DFT results

## Cl replacing Co at the Σ = 3 (112)[1-10] symmetrical tilt grain boundary in C1 (fluorite) CoSi$_2$, 0.96 solute atoms per nm²
DFT-r2SCAN results
remark: not checked against measurements
minimum E$_{seg}$ with respect to an equivalent bulk CoSi$_2$ site (negative if bound): -0.38 eV